Computed values

The reaction O-[C3H9Si]* + MoCl5 → O-MoCl4* + [C3H9Si]Cl at a full inhibitor layer of (dimethylamino)trimethylsilane (bound by SiMe3(NMe2) + H* → SiC3H9* + C2H7N; 3.1 per nm²), less one molecule per cell, on (-111) facet of monoclinic HfO2 bearing 2.3 terminal and 2.3 bridging hydroxyl (OH) groups per square nanometer (1.31 nm² surface unit cell, gas-phase pressure of 10 Pa) was studied in transition-state theory on optB88-vdW//r2SCAN+rVV10 (remark: not checked against measurements; other bonds change too; the reference layer relaxed to a lower form; with estimated vibrations), where its log10 of the site-normalized net reaction rate in s⁻¹ at 250 °C, with competing channels neglected equals 1.3, its log10 of the site-normalized net reaction rate in s⁻¹ at 400 °C, with competing channels neglected equals 0.5 and its log10 of the site-normalized net reaction rate in s⁻¹ at 550 °C, with competing channels neglected equals 0.1.

The reaction [C4H9S]* + SiH2(NEt2)2 → NEt2* + [C4H9S]SiH2(NEt2) (SiH2(NEt2)2 = bis(diethylamino)silane) at a full inhibitor layer of butanethiol (bound by BuSH → C4H9S* + ½ H2; 6.1 per nm²), less one molecule per cell, on bare (111) face of copper (1.48 nm² surface unit cell, gas-phase pressure of 10 Pa) was studied in transition-state theory on r2SCAN+rVV10 (remark: not checked against measurements; from a constrained structure, not a true saddle; the final products' energy is unknown; with estimated vibrations), where its log10 of the site-normalized net reaction rate in s⁻¹ at 150 °C, with competing channels neglected equals -38.8, its log10 of the site-normalized net reaction rate in s⁻¹ at 250 °C, with competing channels neglected equals -31.9 and its log10 of the site-normalized net reaction rate in s⁻¹ at 350 °C, with competing channels neglected equals -27.2.

Within transition-state theory on r2SCAN+rVV10, the reaction Ru(chd)(CO)2* + H2 → RuH(CO)2(chd·H)* on hydroxylated monoclinic ZrO2(-111), with 4.5 bridging OH per nm², carrying the product of Ru(chd)(CO)3 → Ru(chd)(CO)2* + CO (1.33 nm² cell, gas at 10 Pa) (remark: not checked against measurements; other bonds change too; the adsorbed and transition states count from slightly different forms of the surface; the path runs on past a lower product; the product can fall back, so it assumes a further step that takes 1 s; the reference surface relaxed to a lower form; the saddle may be that of another motion; with estimated vibrations) is found to have a log10 of the site-normalized net reaction rate in s⁻¹ at 150 °C, with competing channels neglected of -17.2, a log10 of the site-normalized net reaction rate in s⁻¹ at 250 °C, with competing channels neglected of -15.8, a log10 of the site-normalized net reaction rate in s⁻¹ at 350 °C, with competing channels neglected of -14.9 and a log10 of the site-normalized net reaction rate in s⁻¹ at 450 °C, with competing channels neglected of -14.2.

The reaction Mo(CO)6 → Mo(CO)5* + CO* at a full inhibitor layer of ethanol (bound by EtOH → C2H5O* + ½ H2; 6.7 per nm²) on bare TiN(100) (1.78 nm² cell, gas at 10 Pa) was studied in transition-state theory on r2SCAN+rVV10 (remark: not checked against measurements; from a constrained structure, not a true saddle; its electronic state is in doubt; the product can fall back, so it assumes a further step that takes 1 s; with estimated vibrations), where its log10 of the site-normalized net reaction rate in s⁻¹ at 150 °C, with competing channels neglected equals -20.9, its log10 of the site-normalized net reaction rate in s⁻¹ at 250 °C, with competing channels neglected equals -19.8 and its log10 of the site-normalized net reaction rate in s⁻¹ at 350 °C, with competing channels neglected equals -19.2.

The reaction RuCpEt(CO)2 → C9H9O2Ru* + H* (by C-H scission, with the H going to the surface's N; RuCpEt(CO)2 = dicarbonyl(cyclopentadienyl)(ethyl)ruthenium) on bare cubic TaN(100), distorted (1.54 nm² cell, gas at 10 Pa) was studied in transition-state theory on optB88-vdW//r2SCAN+rVV10 (remark: r2SCAN+rVV10 missed its lab check on sticking probabilities; a structure isn't fully relaxed; its electronic state is in doubt; the ideal slab's distortion is peculiar to this cell; the product can fall back, so it assumes a further step that takes 1 s; with estimated vibrations), where its log10 of the site-normalized net reaction rate in s⁻¹ at 150 °C, with competing channels neglected equals -8.8, its log10 of the site-normalized net reaction rate in s⁻¹ at 250 °C, with competing channels neglected equals -7.1, its log10 of the site-normalized net reaction rate in s⁻¹ at 350 °C, with competing channels neglected equals -6.0 and its log10 of the site-normalized net reaction rate in s⁻¹ at 450 °C, with competing channels neglected equals -5.1.

The reaction [C2H5O]* + Hf(NMe2)4 → NMe2* + [C2H5O]Hf(NMe2)3 (Hf(NMe2)4 = tetrakis(dimethylamido)hafnium) at a full inhibitor layer of ethanol (bound by EtOH → C2H5O* + H*; 5.1 per nm²) on clean (001) surface of C54-TiSi2 (1.57 nm² surface unit cell, gas-phase pressure of 10 Pa) was studied in transition-state theory on r2SCAN+rVV10 (remark: not checked against measurements; a surface atom is drawn up, over an unknown barrier; from a constrained structure, not a true saddle; includes a rearrangement of the surface; the slab has a lower form; the top may be a constrained point on the way into the layer; with estimated vibrations), where its log10 of the site-normalized net reaction rate in s⁻¹ at 150 °C, with competing channels neglected equals -12.1, its log10 of the site-normalized net reaction rate in s⁻¹ at 250 °C, with competing channels neglected equals -11.1 and its log10 of the site-normalized net reaction rate in s⁻¹ at 350 °C, with competing channels neglected equals -10.5.

Within transition-state theory on rev-vdW-DF2//r2SCAN+rVV10, the reaction Hf(NMe2)4 → Hf(NMe2)3* + NMe2* (Hf(NMe2)4 = tetrakis(dimethylamido)hafnium) at a full inhibitor layer of bis(dimethylamino)dimethylsilane (bound by SiMe2(NMe2)2 + H* → SiC4H12N* + C2H7N; 2.0 per nm²), less one molecule per cell, on a-MoO3 surface (4.1 OH nm⁻²) representing the native oxide of molybdenum (1.46 nm² surface unit cell, gas-phase pressure of 10 Pa) (remark: not checked against measurements; from a constrained structure, not a true saddle; in the adsorbed product the ligand only bridges to the surface; its electronic state is in doubt; no saddle was found; one patch of a glass that a learned potential made; the product can fall back, so it assumes a further step that takes 1 s; with estimated vibrations) is found to have a log10 of the site-normalized net reaction rate in s⁻¹ at 150 °C, with competing channels neglected of -2.1, a log10 of the site-normalized net reaction rate in s⁻¹ at 250 °C, with competing channels neglected of -3.7 and a log10 of the site-normalized net reaction rate in s⁻¹ at 350 °C, with competing channels neglected of -5.6.

Within transition-state theory on r2SCAN+rVV10, the reaction O-H* + Si(NCO)4 → O-Si(NCO)3* + HNCO on methylated a-SiO2 (SiOCH model) with 2.8 Si-CH3 and 1.4 OH per nm² (1.45 nm² surface unit cell, gas-phase pressure of 10 Pa) (remark: this method missed its lab check on sticking probabilities; one patch of a glass that a learned potential made; the slab may have a lower form) is found to have a log10 of the site-normalized net reaction rate in s⁻¹ at 150 °C, with competing channels neglected of -9.0, a log10 of the site-normalized net reaction rate in s⁻¹ at 250 °C, with competing channels neglected of -7.8, a log10 of the site-normalized net reaction rate in s⁻¹ at 350 °C, with competing channels neglected of -7.0 and a log10 of the site-normalized net reaction rate in s⁻¹ at 450 °C, with competing channels neglected of -6.4.